Task: estimate the revPBE result for Sn_{Bi} (site 3 of 3) in Bi3AlO6 (#146) (1 in 9).
Answer: total spin magnetic moment of the cell 1 μ_B and largest on-site spin moment 0.426 μ_B

Q: What does PBEsol give for ordered PbSnSTe0.75Se0.25 (#160)?
A: The volumetric mass density is 7.121 g/cm³, the mean distance to the closest neighbouring atom is 2.928 Å, the unit-cell parameter a is 8.545 Å, the lattice constant c is 20.95 Å, the average distance between Se and its 6 nearest neighbours is 3.074 Å and the average distance between Te and its 6 nearest neighbours is 3.136 Å.

Q: What does PBE+D3(BJ) give for Ga_{Ge} (next to 3 Ge and 1 Si) in ordered Ge2.5Si0.5C (#156) (1 in 20) (remark: doubtful: it includes the strain energy of another functional's geometry)?
A: The ΔE_sub is -0.19 eV.

Q: What does PBE+D3(BJ) give for a sheet of SbGaSe2Te (#160) (2 layers) (remark: doubtful)?
A: The work function is 4.18 eV.

Task: estimate the PBE result for ordered Mg0.25Zn0.75O (#6).
Answer: average volume per atom 12.3 Å3/atom

Q: What does PBEsol give for V_{Ti}^{×} (next to 2 C and 4 N) in Ti2CN (#123) (32-atom cell)?
A: The mean radial shift ⟨Δr⟩ of the defect's first neighbours (negative if inward) is 0.068 Å and the largest displacement of a host atom is 0.075 Å.

Q: What does PBE+D4 give for V_{Si}^{×} in chalcopyrite magnesium silicon nitride (#122) (32-atom cell)?
A: The total spin magnetic moment of the cell is 4 μ_B and the largest on-site spin moment is 0.862 μ_B.

Task: estimate the PBE0@PBE result for HfOS (P213).
Answer: computed E_g 4.78 eV